DFT results

* intermetallic Pt2CuAl (Pmmm): TM density of states within about 0.2 eV of the Fermi level 0.240 states/eV per atom, mean Fermi velocity 8.376 10⁵ m/s
* VTiSi2C4 (P3m1): PBEsol (remark: doubtful: the average over energy may be far from the value at the Fermi level itself, and can even change the other way) density of states within about 0.2 eV of the Fermi level 0.299 states/eV per atom
* titanium silver telluride Ti6AgTe2 (P-62m): HSE06 (remark: doubtful: the average over energy may be far from the value at the Fermi level itself, and can even change the other way) density of states within about 0.2 eV of the Fermi level 0.354 states/eV per atom
* titanium molybdenum carbide Ti2MoC (C2/m): r2SCAN density of states within about 0.2 eV of the Fermi level 0.684 states/eV per atom, mean Fermi velocity 3.165 10⁵ m/s, Drude plasma energy (mean over directions) 4.453 eV, resistivity times mean free path, ρλ (mean over directions) 10.60 10⁻¹⁶ Ω m²